Simulation summary

* rhombohedral AgAu3Al4O8 in R-3m: DFT (r2SCAN) m_e* 0.63 m_0
* rhombohedral TlBiF6 in R-3: PBEsol+SOC m_e* 1.54 m_0
* Al5As4Sb in I-4: PBEsol+D3 (remark: doubtful) m_e* 0.31 m_0
* orthorhombic ordered Al0.25Ga0.75N in Amm2: DFT (r2SCAN) m_e* 0.23 m_0
* triclinic C28F14S2 in P-1: vdW-DF3-opt1 (remark: doubtful) m_e* 6.89 m_0
* monoclinic C12H6N2O2S in P2_1/c, external pressure of 6 GPa: r²SCAN+D4 m_e* 3.30 m_0
* BaSb3 in P21/c: DFT (LDA) (remark: doubtful: the gap is so narrow that the bands may be inverted) m_e* 0.27 m_0
* orthorhombic ScOCl in Pmmn: LDA (VWN) (remark: doubtful) m_e* 1.71 m_0